First-principles data

Al2TeSe (R3m) by LDA (VWN) => directionally averaged hole effective mass (harmonic mean) 0.312 m_e
ordered Zr0.5Hf0.5O2 (P4/mmm), at a pressure of 10 GPa by MACE-MPA-0 (machine-learned potential) => lowest ω_opt(Γ) (< 0 if imaginary) -163.2 cm^-1
Zn2CdMgO4 (Cm), +3% [010] uniaxial strain by HSE06@PBE => computed minimum vertical band gap 2.482 eV
Ga2MgS2Se2 (C2), (001) plane strained biaxially by +0.75% by PBE => computed minimum vertical band gap 2.332 eV